Relaxed structures from a DFT study of Al on Si's site next to a vacancy of O in ZrSiO4 (I41/amd)

They can include metastable forms, forms that only their symmetry keeps from distorting, and reference structures, such as a clean host or a free molecule. Many lattices were held, and may come from another functional. Learned potentials proposed many of the starting structures, and made any amorphous part.

A supercell with the defect (1 Al, 119 O, 29 Si and 30 Zr atoms, net moment 1 μB), relaxed in HSE06:
179
Lattice="-9.9342 3.3114 -8.982 3.3114 9.9342 8.982 9.9342 -3.3114 -8.982" pbc="T T T"
O -0.014 0.436 -16.802
Si -0.002 1.657 -15.727
O -1.22 1.661 -14.654
O 1.214 1.655 -14.646
Zr -3.311 1.629 -14.245
O 3.303 -0.437 -13.808
O -0.004 3.748 -13.139
Zr -0.005 1.651 -12.728
O -4.524 1.628 -12.318
O -2.097 1.628 -12.318
O 2.088 1.659 -12.309
O 2.089 4.963 -11.638
Zr 6.619 -1.641 -11.249
Si -3.31 1.647 -11.235
Si 3.303 1.659 -11.228
Zr 0.001 4.974 -11.217
O 0.005 0.448 -10.809
O -6.616 2.874 -10.81
O -0.007 2.886 -10.798
O 3.305 0.443 -10.15
O -3.307 2.872 -10.161
O 3.301 2.874 -10.146
O 3.314 7.065 -10.146
Si 0 1.661 -9.731
Si 6.622 1.659 -9.729
Zr -3.31 4.965 -9.728
Zr 3.316 4.968 -9.728
O 5.402 -1.614 -9.341
O 7.841 -1.616 -9.341
O -5.404 4.968 -9.312
O -1.214 5.012 -9.282
O 1.214 5.012 -9.283
O 5.397 4.969 -9.295
O 5.404 1.655 -8.653
O 1.218 8.292 -8.68
O -1.214 1.653 -8.649
O 1.214 1.658 -8.648
Si 6.621 -1.6 -8.273
Zr -3.315 1.648 -8.239
Zr 3.314 1.655 -8.233
Si -6.622 4.967 -8.235
Si 0.001 5.011 -8.2
Zr 3.318 8.275 -8.237
O 3.307 -0.439 -7.818
O -3.308 3.75 -7.818
O 3.305 3.75 -7.81
O -3.32 6.183 -7.815
O 3.317 6.185 -7.81
O 6.622 -0.417 -7.163
O -6.625 3.751 -7.157
O -0.001 3.761 -7.151
O -6.621 6.182 -7.154
O 6.607 3.753 -7.137
O -0.001 6.205 -7.065
O 6.605 6.188 -7.138
Zr 0.001 1.634 -6.752
Zr -0.001 8.365 -6.817
Zr 6.624 1.661 -6.725
Si -3.313 4.966 -6.738
Si 3.308 4.968 -6.734
O -4.53 1.663 -6.322
O -2.089 1.663 -6.321
O 2.091 1.657 -6.316
O 4.526 1.657 -6.317
O 8.719 1.653 -6.317
O -2.077 8.238 -6.319
O 2.074 8.239 -6.318
O -4.518 8.283 -6.318
O 4.514 8.287 -6.32
O -4.528 4.965 -5.657
O -2.09 4.971 -5.662
O 2.085 4.971 -5.658
O 8.718 4.968 -5.659
O 4.52 4.965 -5.649
Si -3.31 1.662 -5.248
Si 3.31 1.655 -5.239
Si 9.935 1.652 -5.237
Zr -0.001 4.883 -5.244
Zr -6.628 4.966 -5.242
Zr 6.622 4.967 -5.234
Si -3.299 8.275 -5.24
Si 3.296 8.275 -5.239
O -0.002 9.462 -4.975
O 0.004 0.429 -4.827
O 6.627 0.432 -4.817
O 0.004 2.856 -4.822
O 6.629 2.869 -4.812
O -6.624 7.059 -4.818
O 6.615 7.064 -4.821
O 3.315 0.437 -4.162
O -3.304 2.881 -4.17
O 3.305 2.874 -4.161
O 9.935 2.87 -4.16
O -3.306 7.057 -4.166
O 3.302 7.056 -4.165
O -3.293 9.496 -4.168
O 3.291 9.497 -4.169
Zr 9.936 4.97 -3.757
Si 0.004 1.633 -3.742
Si 6.628 1.647 -3.739
Zr -3.325 4.98 -3.741
Zr 3.32 4.973 -3.739
Si -6.623 8.272 -3.732
Al -0.003 8.262 -3.75
Si 6.613 8.281 -3.744
O -1.206 5.009 -3.35
O -5.414 4.968 -3.325
O 1.204 5.008 -3.349
O 5.408 4.964 -3.324
O 7.841 4.97 -3.325
O -1.216 1.649 -2.676
O 1.221 1.648 -2.67
O 5.409 1.654 -2.662
O 7.843 1.652 -2.654
O -5.41 8.275 -2.657
O 5.403 8.282 -2.663
O 7.838 8.284 -2.677
O -1.265 8.241 -2.585
O 1.261 8.241 -2.586
Si -0.001 4.98 -2.25
Zr 3.318 1.652 -2.249
Si 6.625 4.967 -2.246
Zr -3.285 8.28 -2.221
Zr 3.28 8.278 -2.223
O 3.301 3.747 -1.829
O -3.302 3.763 -1.839
O 9.934 3.76 -1.843
O -3.324 6.184 -1.825
O 3.32 6.174 -1.824
O 9.934 6.2 -1.845
O -3.319 10.379 -1.825
O 0.002 3.745 -1.196
O 6.621 3.75 -1.167
O 6.621 6.184 -1.169
O -0.001 10.377 -1.163
O 0 6.168 -1.149
Zr 0.002 1.658 -0.757
Si 9.934 4.981 -0.777
Zr -0.003 8.272 -0.764
Zr 6.614 8.282 -0.76
Si 3.31 4.961 -0.746
Si -3.312 11.593 -0.748
O 2.096 1.655 -0.332
O -2.1 8.283 -0.288
O 2.097 8.276 -0.291
O 4.533 8.272 -0.318
O -2.096 4.969 0.331
O 2.096 4.962 0.335
O 4.528 4.959 0.332
O 8.716 4.979 0.302
O -4.529 11.595 0.331
O -2.098 11.591 0.332
Zr 0 4.971 0.749
Zr 6.614 4.963 0.745
Si -3.324 8.282 0.767
Si 3.321 8.27 0.762
O 0.004 2.871 1.155
O 0 7.055 1.174
O 6.637 7.057 1.165
O 0.001 9.502 1.174
O 3.326 7.054 1.842
O 9.933 7.099 1.754
O 3.327 9.489 1.838
Si 0.001 8.279 2.241
Si 6.625 8.277 2.24
Zr 3.312 4.962 2.255
Zr -3.317 11.592 2.251
O 1.219 4.961 2.668
O 1.219 8.277 3.322
O 5.412 8.272 3.324
O 7.845 8.281 3.312
Zr 3.317 8.266 3.747
O 3.308 6.177 4.169
O 0 10.379 4.809
Zr 6.628 8.27 5.236
O 2.096 8.278 5.658
O 4.531 8.275 5.656
Si 3.314 8.278 6.735
O 3.316 9.498 7.809
